Relaxed structures from a DFT study of these cases:
- H2 adsorbed on β-Si3N4(0001) with 6.0 OH and 6.0 NH per nm², carrying the product of O-H* + Ru(dmpd)2 → O-Ru(dmpd)* + Hdmpd
- the reaction Ru(dmpd)* + H2 → RuH* + Hdmpd on β-Si3N4(0001) with 6.0 OH and 6.0 NH per nm², carrying the product of O-H* + Ru(dmpd)2 → O-Ru(dmpd)* + Hdmpd
- the reaction Ru(dmpd)* + H2 → RuH(dmpd)* + H* (with that H on an atom that held the fragment) on β-Si3N4(0001) with 6.0 OH and 6.0 NH per nm², carrying the product of O-H* + Ru(dmpd)2 → O-Ru(dmpd)* + Hdmpd

They can include metastable forms and reference structures, such as a clean host or a free molecule. Learned potentials proposed many of the starting structures, and made any amorphous part.

A slab (C7H48N60O9RuSi45), relaxed in r2SCAN+rVV10 with the first 60 atoms held:
170
Lattice="13.1581 0 0 -6.5791 11.3953 0 0 0 27.5" pbc="T T F"
H 10.907 0.976 6
H 6.859 1.361 6
H 1.971 1.461 6
H 4.328 4.775 6
H 0.28 5.159 6
H 8.55 5.26 6
H -2.251 8.573 6
H 6.859 8.958 6
H 1.971 9.058 6
H 4.546 1.866 6.36
H -0.657 2.727 6.36
H 9.268 3.005 6.359
H -2.033 5.664 6.36
H 5.922 6.525 6.36
H 2.69 6.803 6.359
H 4.546 9.463 6.36
H -0.657 10.323 6.36
H -3.89 10.602 6.359
N 8.772 0 7.197
Si 10.487 0.212 7.197
Si 7.731 1.378 7.197
Si 1.52 2.207 7.197
N -0.203 2.392 7.197
N 4.609 2.426 7.197
N 8.752 2.779 7.197
N 2.193 3.798 7.197
Si 3.908 4.011 7.197
Si 1.152 5.177 7.197
Si 8.099 6.006 7.197
N -1.97 6.225 7.197
N 6.376 6.19 7.197
N 2.173 6.577 7.197
N -4.386 7.597 7.197
Si -2.672 7.809 7.197
Si 7.731 8.975 7.197
Si 1.52 9.804 7.197
N -0.203 9.989 7.197
N 4.609 10.023 7.197
N -4.406 10.375 7.197
N 4.386 0 8.649
N 10.985 1.02 8.649
N 1.97 1.372 8.649
N 6.782 1.406 8.649
Si 5.059 1.591 8.649
Si -1.152 2.42 8.649
Si 9.251 3.586 8.649
N -2.193 3.798 8.649
N 4.406 4.818 8.649
N 0.203 5.205 8.649
N 8.549 5.171 8.649
Si -1.52 5.39 8.649
Si 5.427 6.218 8.649
Si 2.672 7.384 8.649
N 4.386 7.597 8.649
N -2.173 8.617 8.649
N 1.97 8.969 8.649
N 6.782 9.003 8.649
Si 5.059 9.188 8.649
Si -1.152 10.017 8.649
Si -3.908 11.183 8.649
N 8.773 0 10.121
Si 10.494 0.195 10.099
Si 7.741 1.391 10.097
Si 1.502 2.205 10.102
N -0.222 2.392 10.101
N 4.611 2.411 10.097
N 8.766 2.791 10.099
N 2.186 3.795 10.139
Si 3.908 3.998 10.099
Si 1.159 5.19 10.096
Si 8.089 6.01 10.098
N -1.961 6.21 10.098
N 6.361 6.193 10.102
N 2.18 6.59 10.096
N -4.385 7.602 10.115
Si -2.667 7.797 10.097
Si 7.736 8.988 10.103
Si 1.504 9.806 10.098
N -0.221 9.995 10.1
N 4.614 10.003 10.102
N -4.398 10.393 10.1
N 6.798 1.428 11.546
N 4.382 4.805 11.543
N 0.219 5.22 11.547
N 8.565 5.192 11.539
N -2.161 8.591 11.548
N 1.938 8.97 11.549
N 10.996 0.989 11.553
N 1.945 1.382 11.56
Si 5.077 1.59 11.559
Si -1.167 2.399 11.563
Si 9.245 3.61 11.559
Si -1.507 5.381 11.557
Si 5.416 6.197 11.569
Si 2.666 7.402 11.557
N 4.38 7.592 11.649
N 6.796 9.019 11.555
Si 5.076 9.174 11.567
Si -1.164 10.002 11.564
Si -3.913 11.198 11.565
N 4.387 0.002 11.664
N -2.19 3.793 11.662
N 6.421 6.15 12.936
Si 10.469 0.216 13.019
Si 7.731 1.361 13.011
Si 1.53 2.203 13.036
N -0.169 2.423 12.971
N 4.559 2.453 12.957
N 8.757 2.734 12.962
Si 3.924 4.051 13.032
Si 1.138 5.167 13.018
Si 8.102 6.008 13.015
N -2.018 6.239 12.968
N 2.18 6.527 12.964
Si -2.7 7.819 13.01
Si 7.714 8.94 13.033
Si 1.537 9.812 13.017
N -0.167 10.014 12.971
N 4.563 10.036 12.969
N -4.395 10.313 12.961
N 8.769 0 13.149
N 8.768 7.589 13.14
N 2.184 3.798 13.278
H 4.102 1.833 13.625
H 9.522 2.653 13.631
H -0.482 3.142 13.623
H -2.526 5.62 13.602
H 2.967 6.427 13.608
H 4.125 9.411 13.645
H -3.618 10.206 13.614
H -0.475 10.723 13.636
H 5.901 6.116 13.811
H 1.882 0.359 14.137
H -0.648 5.783 14.095
H 11.845 1.397 14.248
H 6.024 1.982 14.224
H 1.885 8.028 14.241
O 10.929 1.085 14.324
O 2.034 1.311 14.307
O 6.744 1.335 14.313
H 8.419 4.242 14.261
O 4.346 4.91 14.328
O 0.098 5.173 14.274
O 8.637 5.185 14.322
O -2.24 8.683 14.318
H -1.317 8.978 14.26
O 2.062 8.98 14.32
H 6.04 9.592 14.278
O 6.781 8.975 14.361
Ru 3.059 4.179 15.708
H -0.375 3.473 16.038
H 0.399 1.886 16.282
H 0.278 8.581 16.339
H 4.765 1.396 16.547
H 0.768 5.489 16.503
H -0.389 8.283 16.482
H 5.971 2.697 16.65
C 0.216 2.866 16.725
H 5.322 4.932 17.032
C 1.603 4.995 16.988
H 2.541 1.725 17.148
C 5.1 2.255 17.133
C 1.495 3.574 17.076
C 2.656 2.795 17.298
C 4.011 3.275 17.318
C 4.301 4.676 17.307
H -0.384 2.725 17.629
H 2.058 5.582 17.776
H 3.861 5.363 18.019
H 5.426 1.882 18.11

A slab (C7H46N60O9RuSi45), relaxed in r2SCAN+rVV10 with the first 60 atoms held:
168
Lattice="13.1581 0 0 -6.5791 11.3953 0 0 0 27.5" pbc="T T F"
H 10.907 0.976 6
H 6.859 1.361 6
H 1.971 1.461 6
H 4.328 4.775 6
H 0.28 5.159 6
H 8.55 5.26 6
H -2.251 8.573 6
H 6.859 8.958 6
H 1.971 9.058 6
H 4.546 1.866 6.36
H -0.657 2.727 6.36
H 9.268 3.005 6.359
H -2.033 5.664 6.36
H 5.922 6.525 6.36
H 2.69 6.803 6.359
H 4.546 9.463 6.36
H -0.657 10.323 6.36
H -3.89 10.602 6.359
N 8.772 0 7.197
Si 10.487 0.212 7.197
Si 7.731 1.378 7.197
Si 1.52 2.207 7.197
N -0.203 2.392 7.197
N 4.609 2.426 7.197
N 8.752 2.779 7.197
N 2.193 3.798 7.197
Si 3.908 4.011 7.197
Si 1.152 5.177 7.197
Si 8.099 6.006 7.197
N -1.97 6.225 7.197
N 6.376 6.19 7.197
N 2.173 6.577 7.197
N -4.386 7.597 7.197
Si -2.672 7.809 7.197
Si 7.731 8.975 7.197
Si 1.52 9.804 7.197
N -0.203 9.989 7.197
N 4.609 10.023 7.197
N -4.406 10.375 7.197
N 4.386 0 8.649
N 10.985 1.02 8.649
N 1.97 1.372 8.649
N 6.782 1.406 8.649
Si 5.059 1.591 8.649
Si -1.152 2.42 8.649
Si 9.251 3.586 8.649
N -2.193 3.798 8.649
N 4.406 4.818 8.649
N 0.203 5.205 8.649
N 8.549 5.171 8.649
Si -1.52 5.39 8.649
Si 5.427 6.218 8.649
Si 2.672 7.384 8.649
N 4.386 7.597 8.649
N -2.173 8.617 8.649
N 1.97 8.969 8.649
N 6.782 9.003 8.649
Si 5.059 9.188 8.649
Si -1.152 10.017 8.649
Si -3.908 11.183 8.649
N 8.773 0 10.121
Si 10.494 0.195 10.099
Si 7.741 1.391 10.097
Si 1.502 2.205 10.102
N -0.222 2.391 10.101
N 4.611 2.411 10.097
N 8.766 2.791 10.099
N 2.187 3.796 10.139
Si 3.908 3.998 10.099
Si 1.159 5.19 10.096
Si 8.089 6.01 10.098
N -1.961 6.21 10.098
N 6.361 6.193 10.102
N 2.18 6.59 10.096
N -4.385 7.602 10.116
Si -2.666 7.797 10.097
Si 7.736 8.988 10.104
Si 1.504 9.806 10.099
N -0.221 9.996 10.1
N 4.614 10.003 10.102
N -4.398 10.393 10.101
N 6.798 1.428 11.546
N 4.382 4.806 11.543
N 0.219 5.22 11.547
N 8.565 5.192 11.539
N -2.16 8.591 11.548
N 10.996 0.988 11.553
N 1.945 1.382 11.561
Si 5.077 1.591 11.559
Si -1.166 2.398 11.563
Si 9.245 3.61 11.559
Si -1.507 5.38 11.557
Si 5.416 6.197 11.568
Si 2.665 7.402 11.558
N 4.38 7.592 11.649
N 1.937 8.97 11.551
N 6.796 9.019 11.556
Si 5.077 9.174 11.568
Si -1.165 10.004 11.562
Si -3.913 11.198 11.565
N 4.386 0.003 11.663
N -2.19 3.792 11.662
N 6.422 6.153 12.935
Si 10.468 0.215 13.02
Si 7.732 1.362 13.011
Si 1.531 2.204 13.037
N -0.168 2.422 12.971
N 4.56 2.454 12.957
N 8.758 2.735 12.962
Si 3.924 4.052 13.031
Si 1.138 5.167 13.017
Si 8.103 6.009 13.015
N -2.021 6.237 12.967
N 2.179 6.527 12.964
Si -2.697 7.819 13.012
Si 7.715 8.94 13.034
Si 1.535 9.812 13.019
N -0.169 10.019 12.971
N 4.562 10.035 12.97
N -4.394 10.313 12.961
N 8.768 0 13.15
N 8.77 7.59 13.143
N 2.185 3.799 13.277
H 4.102 1.835 13.625
H 9.523 2.653 13.63
H -0.482 3.141 13.623
H -2.528 5.617 13.601
H 2.965 6.428 13.609
H 4.124 9.41 13.646
H -3.616 10.206 13.614
H -0.473 10.738 13.628
H 5.901 6.119 13.81
H 1.885 0.362 14.142
H -0.651 5.776 14.094
H 11.845 1.395 14.249
H 6.023 1.983 14.222
H 1.878 8.028 14.246
H -1.309 9 14.221
O 10.928 1.085 14.324
O 2.037 1.314 14.308
O 6.743 1.336 14.312
H 8.418 4.241 14.259
O 4.348 4.915 14.324
O 0.097 5.168 14.272
O 8.636 5.184 14.322
O -2.223 8.683 14.314
O 2.051 8.98 14.324
H 6.041 9.592 14.278
O 6.782 8.975 14.361
Ru 3.061 4.198 15.71
H -0.347 3.421 16.044
H 0.454 1.853 16.32
H 0.742 5.468 16.503
H 4.834 1.456 16.604
H 6 2.795 16.638
C 0.251 2.837 16.745
C 1.591 4.997 16.989
H 5.31 5.019 17.016
C 1.514 3.576 17.089
H 2.604 1.751 17.178
C 5.152 2.343 17.154
C 2.694 2.825 17.316
C 4.038 3.337 17.328
C 4.296 4.743 17.298
H -0.353 2.703 17.647
H 2.036 5.6 17.769
H 3.842 5.43 18.001
H 5.51 2.015 18.135

A slab (H36N60O9RuSi45), relaxed in r2SCAN+rVV10 with the first 60 atoms held:
151
Lattice="13.1581 0 0 -6.5791 11.3953 0 0 0 27.5" pbc="T T F"
H 10.907 0.976 6
H 6.859 1.361 6
H 1.971 1.461 6
H 4.328 4.775 6
H 0.28 5.159 6
H 8.55 5.26 6
H -2.251 8.573 6
H 6.859 8.958 6
H 1.971 9.058 6
H 4.546 1.866 6.36
H -0.657 2.727 6.36
H 9.268 3.005 6.359
H -2.033 5.664 6.36
H 5.922 6.525 6.36
H 2.69 6.803 6.359
H 4.546 9.463 6.36
H -0.657 10.323 6.36
H -3.89 10.602 6.359
N 8.772 0 7.197
Si 10.487 0.212 7.197
Si 7.731 1.378 7.197
Si 1.52 2.207 7.197
N -0.203 2.392 7.197
N 4.609 2.426 7.197
N 8.752 2.779 7.197
N 2.193 3.798 7.197
Si 3.908 4.011 7.197
Si 1.152 5.177 7.197
Si 8.099 6.006 7.197
N -1.97 6.225 7.197
N 6.376 6.19 7.197
N 2.173 6.577 7.197
N -4.386 7.597 7.197
Si -2.672 7.809 7.197
Si 7.731 8.975 7.197
Si 1.52 9.804 7.197
N -0.203 9.989 7.197
N 4.609 10.023 7.197
N -4.406 10.375 7.197
N 4.386 0 8.649
N 10.985 1.02 8.649
N 1.97 1.372 8.649
N 6.782 1.406 8.649
Si 5.059 1.591 8.649
Si -1.152 2.42 8.649
Si 9.251 3.586 8.649
N -2.193 3.798 8.649
N 4.406 4.818 8.649
N 0.203 5.205 8.649
N 8.549 5.171 8.649
Si -1.52 5.39 8.649
Si 5.427 6.218 8.649
Si 2.672 7.384 8.649
N 4.386 7.597 8.649
N -2.173 8.617 8.649
N 1.97 8.969 8.649
N 6.782 9.003 8.649
Si 5.059 9.188 8.649
Si -1.152 10.017 8.649
Si -3.908 11.183 8.649
N 8.773 -0.001 10.117
Si 10.493 0.194 10.097
Si 7.743 1.39 10.096
Si 1.5 2.207 10.098
N -0.223 2.393 10.102
N 4.607 2.409 10.094
N 8.764 2.793 10.1
Si 3.908 3.998 10.097
Si 1.155 5.195 10.105
Si 8.089 6.012 10.097
N -1.963 6.209 10.097
N 6.362 6.199 10.101
N 2.181 6.591 10.098
N -4.386 7.603 10.114
Si -2.667 7.797 10.097
Si 7.735 8.988 10.104
Si 1.505 9.806 10.099
N -0.221 9.994 10.099
N 4.614 10.004 10.101
N -4.399 10.393 10.102
N 2.185 3.797 10.151
N 6.798 1.422 11.542
Si 5.08 1.582 11.548
N 4.397 4.807 11.533
N 8.556 5.195 11.542
N -2.165 8.592 11.547
N 10.993 0.99 11.551
N 1.944 1.377 11.556
Si -1.173 2.399 11.561
Si 9.24 3.613 11.562
N 0.217 5.232 11.558
Si -1.509 5.384 11.559
Si 5.417 6.205 11.567
Si 2.664 7.405 11.562
N 1.937 8.973 11.55
N 6.795 9.026 11.556
Si 5.075 9.179 11.569
Si -1.164 9.999 11.563
Si -3.912 11.192 11.568
N 10.965 3.794 11.664
N 4.38 7.595 11.651
N -2.193 11.392 11.659
N 4.558 2.446 12.934
N 6.414 6.15 12.942
Si 10.461 0.218 13.018
Si 7.726 1.363 13.011
Si 1.523 2.203 13.009
N -0.17 2.414 12.971
N 8.747 2.738 12.961
Si 3.967 4.051 13.021
Si 1.123 5.197 13.049
Si 8.098 6.016 13.017
N -2.038 6.239 12.964
N 2.174 6.542 12.972
Si -2.705 7.823 13.011
Si 7.71 8.954 13.037
Si 1.534 9.812 13.02
N -0.17 10.013 12.971
N 4.559 10.04 12.969
N -4.405 10.335 12.976
N 8.763 0.002 13.143
N 8.761 7.6 13.138
N 2.184 3.811 13.246
H 4.145 1.824 13.624
H 9.502 2.67 13.642
H -0.472 3.146 13.616
H -2.553 5.621 13.593
H 2.947 6.43 13.632
H 4.12 9.416 13.646
H -3.628 10.222 13.628
H -0.479 10.723 13.635
H 5.905 6.207 13.821
H -0.713 5.722 14.098
H 11.833 1.399 14.248
H -1.318 8.987 14.244
H 1.93 0.46 14.304
O 10.917 1.09 14.321
O 6.747 1.331 14.319
O 2.071 1.423 14.348
H 6.067 2.02 14.284
H 8.396 4.27 14.308
O 0.045 5.125 14.271
O 8.645 5.206 14.326
H 1.881 8.045 14.281
O -2.239 8.69 14.314
O 2.059 8.997 14.33
H 6.032 9.592 14.287
O 4.344 4.855 14.353
O 6.772 8.972 14.361
Ru 2.733 4.006 15.294
H 2.284 5.47 15.52

A slab (H36N60O9RuSi45), relaxed in r2SCAN+rVV10 with the first 60 atoms held:
151
Lattice="13.1581 0 0 -6.5791 11.3953 0 0 0 27.5" pbc="T T F"
H 10.907 0.976 6
H 6.859 1.361 6
H 1.971 1.461 6
H 4.328 4.775 6
H 0.28 5.159 6
H 8.55 5.26 6
H -2.251 8.573 6
H 6.859 8.958 6
H 1.971 9.058 6
H 4.546 1.866 6.36
H -0.657 2.727 6.36
H 9.268 3.005 6.359
H -2.033 5.664 6.36
H 5.922 6.525 6.36
H 2.69 6.803 6.359
H 4.546 9.463 6.36
H -0.657 10.323 6.36
H -3.89 10.602 6.359
N 8.772 0 7.197
Si 10.487 0.212 7.197
Si 7.731 1.378 7.197
Si 1.52 2.207 7.197
N -0.203 2.392 7.197
N 4.609 2.426 7.197
N 8.752 2.779 7.197
N 2.193 3.798 7.197
Si 3.908 4.011 7.197
Si 1.152 5.177 7.197
Si 8.099 6.006 7.197
N -1.97 6.225 7.197
N 6.376 6.19 7.197
N 2.173 6.577 7.197
N -4.386 7.597 7.197
Si -2.672 7.809 7.197
Si 7.731 8.975 7.197
Si 1.52 9.804 7.197
N -0.203 9.989 7.197
N 4.609 10.023 7.197
N -4.406 10.375 7.197
N 4.386 0 8.649
N 10.985 1.02 8.649
N 1.97 1.372 8.649
N 6.782 1.406 8.649
Si 5.059 1.591 8.649
Si -1.152 2.42 8.649
Si 9.251 3.586 8.649
N -2.193 3.798 8.649
N 4.406 4.818 8.649
N 0.203 5.205 8.649
N 8.549 5.171 8.649
Si -1.52 5.39 8.649
Si 5.427 6.218 8.649
Si 2.672 7.384 8.649
N 4.386 7.597 8.649
N -2.173 8.617 8.649
N 1.97 8.969 8.649
N 6.782 9.003 8.649
Si 5.059 9.188 8.649
Si -1.152 10.017 8.649
Si -3.908 11.183 8.649
N 8.772 0.005 10.112
Si 10.492 0.195 10.096
Si 7.74 1.395 10.098
Si 1.501 2.203 10.095
N -0.223 2.397 10.102
N 4.614 2.41 10.106
N 8.765 2.795 10.101
N 2.19 3.793 10.121
Si 3.912 3.998 10.102
Si 1.161 5.183 10.091
Si 8.089 6.007 10.101
N -1.956 6.209 10.105
N 6.361 6.189 10.105
N 2.177 6.588 10.09
N -4.382 7.596 10.114
Si -2.664 7.798 10.1
Si 7.742 8.982 10.099
Si 1.503 9.815 10.093
N -0.222 9.998 10.1
N 4.619 10.005 10.102
N -4.384 10.378 10.095
N 10.988 0.992 11.547
N 1.933 1.348 11.535
N 8.556 5.189 11.546
Si 2.678 7.423 11.531
N 1.951 8.985 11.538
N 6.801 1.428 11.55
Si 5.084 1.6 11.576
Si -1.177 2.399 11.559
Si 9.242 3.61 11.566
N 4.39 4.805 11.552
N 0.215 5.204 11.553
Si -1.508 5.387 11.573
Si 5.421 6.195 11.576
N 4.392 7.596 11.649
N -2.159 8.593 11.552
N 6.807 9.014 11.553
Si 5.09 9.18 11.567
Si -1.161 10.004 11.568
Si -3.906 11.181 11.561
N 4.391 0.008 11.676
N -2.192 3.797 11.67
N 2.166 6.558 12.918
Si 10.468 0.215 13.014
Si 7.736 1.359 13.015
Si 1.518 2.166 12.996
N -0.179 2.392 12.965
N 4.596 2.479 12.99
N 8.753 2.735 12.965
Si 3.902 4.051 13.035
Si 1.205 5.165 12.952
Si 8.116 6.001 13.028
N 6.422 6.134 12.956
N -1.947 6.254 12.989
Si -2.675 7.81 13.022
Si 7.732 8.931 13.028
Si 1.546 9.81 13.013
N -0.16 10.008 12.974
N 4.579 10.043 12.967
N -4.391 10.31 12.963
N 2.174 3.747 13.09
N -4.371 7.58 13.138
N 2.193 11.394 13.133
H 9.505 2.676 13.649
H 2.918 6.489 13.608
H -3.619 10.213 13.623
H -0.457 10.727 13.635
H 4.142 1.859 13.662
H -0.516 3.046 13.666
H -2.342 5.641 13.701
H 4.148 9.421 13.65
H 5.939 6.352 13.823
H 1.889 0.395 14.218
H -1.315 9.017 14.234
O 10.912 1.075 14.331
O 6.764 1.308 14.326
H 11.848 1.318 14.307
O 2.046 1.352 14.306
H 6.066 1.979 14.288
H 8.395 4.266 14.338
O 8.66 5.196 14.339
H 1.912 8.061 14.332
O -2.225 8.688 14.324
O 6.788 8.931 14.35
O 2.087 9.011 14.328
H 6.063 9.569 14.297
O 4.064 4.977 14.367
O 0.454 5.134 14.48
H -0.002 5.948 14.734
Ru 2.346 4.611 15.32
H 2.468 5.613 16.537

A slab (H36N60O9RuSi45, net moment 2 μB), relaxed in r2SCAN+rVV10 with the first 60 atoms held:
151
Lattice="13.1581 0 0 -6.5791 11.3953 0 0 0 27.5" pbc="T T F"
H 10.907 0.976 6
H 6.859 1.361 6
H 1.971 1.461 6
H 4.328 4.775 6
H 0.28 5.159 6
H 8.55 5.26 6
H -2.251 8.573 6
H 6.859 8.958 6
H 1.971 9.058 6
H 4.546 1.866 6.36
H -0.657 2.727 6.36
H 9.268 3.005 6.359
H -2.033 5.664 6.36
H 5.922 6.525 6.36
H 2.69 6.803 6.359
H 4.546 9.463 6.36
H -0.657 10.323 6.36
H -3.89 10.602 6.359
N 8.772 0 7.197
Si 10.487 0.212 7.197
Si 7.731 1.378 7.197
Si 1.52 2.207 7.197
N -0.203 2.392 7.197
N 4.609 2.426 7.197
N 8.752 2.779 7.197
N 2.193 3.798 7.197
Si 3.908 4.011 7.197
Si 1.152 5.177 7.197
Si 8.099 6.006 7.197
N -1.97 6.225 7.197
N 6.376 6.19 7.197
N 2.173 6.577 7.197
N -4.386 7.597 7.197
Si -2.672 7.809 7.197
Si 7.731 8.975 7.197
Si 1.52 9.804 7.197
N -0.203 9.989 7.197
N 4.609 10.023 7.197
N -4.406 10.375 7.197
N 4.386 0 8.649
N 10.985 1.02 8.649
N 1.97 1.372 8.649
N 6.782 1.406 8.649
Si 5.059 1.591 8.649
Si -1.152 2.42 8.649
Si 9.251 3.586 8.649
N -2.193 3.798 8.649
N 4.406 4.818 8.649
N 0.203 5.205 8.649
N 8.549 5.171 8.649
Si -1.52 5.39 8.649
Si 5.427 6.218 8.649
Si 2.672 7.384 8.649
N 4.386 7.597 8.649
N -2.173 8.617 8.649
N 1.97 8.969 8.649
N 6.782 9.003 8.649
Si 5.059 9.188 8.649
Si -1.152 10.017 8.649
Si -3.908 11.183 8.649
N 8.773 0.001 10.114
Si 10.493 0.194 10.097
Si 7.742 1.392 10.097
Si 1.502 2.206 10.096
N -0.222 2.395 10.101
N 4.612 2.41 10.1
N 8.765 2.794 10.1
N 2.188 3.796 10.129
Si 3.91 3.998 10.099
Si 1.159 5.189 10.094
Si 8.09 6.01 10.099
N -1.962 6.209 10.101
N 6.362 6.194 10.103
N 2.181 6.589 10.096
N -4.384 7.601 10.114
Si -2.666 7.798 10.099
Si 7.738 8.986 10.102
Si 1.504 9.809 10.096
N -0.222 9.996 10.1
N 4.615 10.003 10.102
N -4.393 10.388 10.1
N 10.991 0.991 11.548
N 1.944 1.368 11.546
N 6.8 1.424 11.547
N 4.395 4.805 11.543
N 0.213 5.221 11.546
N 8.559 5.193 11.543
N -2.16 8.592 11.55
N 1.942 8.976 11.545
Si 5.082 1.589 11.563
Si -1.173 2.4 11.559
Si 9.241 3.611 11.564
Si -1.511 5.387 11.567
Si 5.422 6.199 11.572
Si 2.669 7.411 11.55
N 6.8 9.018 11.554
Si 5.082 9.178 11.569
Si -1.163 10.002 11.565
Si -3.911 11.189 11.567
N 4.387 0.002 11.667
N -2.192 3.796 11.668
N 4.385 7.593 11.656
N 6.423 6.142 12.947
Si 10.466 0.218 13.016
Si 7.731 1.362 13.014
Si 1.527 2.199 12.999
N -0.171 2.404 12.965
N 4.579 2.459 12.964
N 8.749 2.737 12.963
Si 3.93 4.042 13.021
Si 1.156 5.169 12.986
Si 8.112 6.01 13.021
N -1.983 6.247 12.984
N 2.167 6.544 12.955
Si -2.686 7.818 13.019
Si 7.723 8.943 13.032
Si 1.538 9.814 13.015
N -0.166 10.015 12.971
N 4.568 10.041 12.968
N -4.406 10.329 12.971
N 8.769 0.001 13.139
N 2.186 3.789 13.148
N -4.381 7.592 13.137
H 9.501 2.675 13.647
H -0.487 3.103 13.634
H -2.452 5.629 13.647
H 2.954 6.44 13.599
H 4.133 9.419 13.649
H -3.638 10.237 13.637
H -0.47 10.728 13.634
H 4.148 1.842 13.65
H 5.933 6.295 13.824
H -1.315 9.004 14.244
H 1.875 0.468 14.318
O 10.92 1.085 14.323
O 6.76 1.316 14.326
O 2.054 1.423 14.341
H 11.844 1.37 14.263
H 6.073 1.999 14.303
H 8.395 4.275 14.334
O 8.661 5.205 14.332
H 1.886 8.041 14.261
O -2.231 8.691 14.321
O 2.064 8.992 14.322
H 6.05 9.576 14.296
O 4.232 4.902 14.361
O 0.24 5.078 14.36
H -0.456 5.752 14.414
O 6.78 8.945 14.355
Ru 2.626 4.361 15.422
H 3.111 4.872 16.856

A slab (C7H46N60O9RuSi45), relaxed in r2SCAN+rVV10 with the first 60 atoms held:
168
Lattice="13.1581 0 0 -6.5791 11.3953 0 0 0 27.5" pbc="T T F"
H 10.907 0.976 6
H 6.859 1.361 6
H 1.971 1.461 6
H 4.328 4.775 6
H 0.28 5.159 6
H 8.55 5.26 6
H -2.251 8.573 6
H 6.859 8.958 6
H 1.971 9.058 6
H 4.546 1.866 6.36
H -0.657 2.727 6.36
H 9.268 3.005 6.359
H -2.033 5.664 6.36
H 5.922 6.525 6.36
H 2.69 6.803 6.359
H 4.546 9.463 6.36
H -0.657 10.323 6.36
H -3.89 10.602 6.359
N 8.772 0 7.197
Si 10.487 0.212 7.197
Si 7.731 1.378 7.197
Si 1.52 2.207 7.197
N -0.203 2.392 7.197
N 4.609 2.426 7.197
N 8.752 2.779 7.197
N 2.193 3.798 7.197
Si 3.908 4.011 7.197
Si 1.152 5.177 7.197
Si 8.099 6.006 7.197
N -1.97 6.225 7.197
N 6.376 6.19 7.197
N 2.173 6.577 7.197
N -4.386 7.597 7.197
Si -2.672 7.809 7.197
Si 7.731 8.975 7.197
Si 1.52 9.804 7.197
N -0.203 9.989 7.197
N 4.609 10.023 7.197
N -4.406 10.375 7.197
N 4.386 0 8.649
N 10.985 1.02 8.649
N 1.97 1.372 8.649
N 6.782 1.406 8.649
Si 5.059 1.591 8.649
Si -1.152 2.42 8.649
Si 9.251 3.586 8.649
N -2.193 3.798 8.649
N 4.406 4.818 8.649
N 0.203 5.205 8.649
N 8.549 5.171 8.649
Si -1.52 5.39 8.649
Si 5.427 6.218 8.649
Si 2.672 7.384 8.649
N 4.386 7.597 8.649
N -2.173 8.617 8.649
N 1.97 8.969 8.649
N 6.782 9.003 8.649
Si 5.059 9.188 8.649
Si -1.152 10.017 8.649
Si -3.908 11.183 8.649
N 8.773 0.003 10.123
Si 10.494 0.197 10.097
Si 7.74 1.393 10.096
Si 1.503 2.205 10.103
N -0.222 2.388 10.1
N 4.611 2.411 10.096
N 8.763 2.793 10.1
N 2.189 3.794 10.137
Si 3.909 3.999 10.102
Si 1.158 5.185 10.095
Si 8.085 6.01 10.098
N -1.961 6.209 10.097
N 6.358 6.195 10.105
N 2.173 6.591 10.097
N -4.385 7.602 10.116
Si -2.666 7.796 10.097
Si 7.737 8.988 10.103
Si 1.509 9.808 10.099
N -0.218 9.993 10.101
N 4.615 10.007 10.099
N -4.397 10.393 10.1
N 6.796 1.43 11.546
N 4.381 4.807 11.547
N 0.212 5.184 11.536
N 8.56 5.194 11.541
N -2.16 8.59 11.548
N 10.994 0.993 11.551
N 1.944 1.381 11.561
Si 5.073 1.593 11.559
Si -1.165 2.402 11.562
Si 9.242 3.615 11.559
Si -1.506 5.376 11.554
Si 5.409 6.201 11.572
Si 2.659 7.396 11.562
N 4.375 7.597 11.645
N 1.955 8.983 11.557
N 6.796 9.02 11.554
Si 5.077 9.174 11.56
Si -1.165 10.001 11.561
Si -3.912 11.198 11.564
N 4.389 0.001 11.663
N 10.964 3.791 11.662
N 6.415 6.158 12.94
N 2.125 6.528 12.925
Si 10.468 0.221 13.012
Si 7.727 1.373 13.008
Si 1.529 2.201 13.04
N -0.173 2.415 12.975
N 4.551 2.456 12.951
N 8.752 2.743 12.964
Si 3.917 4.06 13.04
Si 1.129 5.164 13.012
Si 8.096 6.011 13.018
N -2.021 6.236 12.961
Si -2.698 7.815 13.01
Si 7.715 8.941 13.032
Si 1.537 9.818 13.005
N -0.167 10.02 12.975
N 4.564 10.041 12.962
N -4.39 10.311 12.96
N 8.767 7.59 13.146
N 8.766 0.011 13.154
N 2.178 3.796 13.284
H 4.097 1.837 13.621
H 9.518 2.661 13.632
H -0.479 3.145 13.619
H -2.518 5.614 13.601
H 4.137 9.4 13.627
H -3.612 10.204 13.612
H -0.47 10.754 13.615
H 5.891 6.098 13.812
H 2.595 6.799 13.782
H 1.88 0.35 14.127
H -0.638 5.788 14.108
H 11.84 1.401 14.244
H 6.016 1.977 14.227
H -1.302 8.991 14.201
O 10.927 1.077 14.328
O 2.029 1.301 14.308
O 6.741 1.334 14.313
H 8.409 4.245 14.261
O 0.09 5.154 14.271
O 8.629 5.187 14.326
O -2.216 8.68 14.31
O 2.071 8.95 14.303
H 6.043 9.615 14.256
O 4.372 4.867 14.353
O 6.778 8.992 14.358
H 2.107 9.456 15.12
Ru 3.028 4.214 15.699
H -0.405 3.478 16.015
H 0.378 1.894 16.252
H 4.742 1.427 16.519
H 0.717 5.5 16.516
H 5.933 2.743 16.595
C 0.187 2.87 16.7
C 1.558 5.006 16.99
H 5.28 4.971 17.042
H 2.521 1.741 17.099
C 5.078 2.291 17.097
C 1.461 3.585 17.058
C 2.629 2.809 17.267
C 3.981 3.299 17.297
C 4.261 4.701 17.311
H -0.414 2.72 17.602
H 2.012 5.583 17.786
H 3.813 5.37 18.035
H 5.428 1.926 18.069
